Computed values

We ran B2GP-PLYP-D3(BJ)//ωB97X-D3(BJ) on the gas-phase dissociative electron attachment e⁻ + SeMe(tBu) → Se(tBu)⁻ + CH3 (remark: not checked against measurements) and found that its thermochemical threshold at 0 K is 0.73 eV. When the gas-phase dissociative ionization MoCl5(py) + e⁻ → [MoCl4(py)]⁺ + Cl + 2 e⁻ (py: pyridine) is calculated with B2GP-PLYP-D3(BJ)//ωB97X-D3(BJ) (remark: not checked against measurements), the thermochemical threshold at 0 K is 9.82 eV.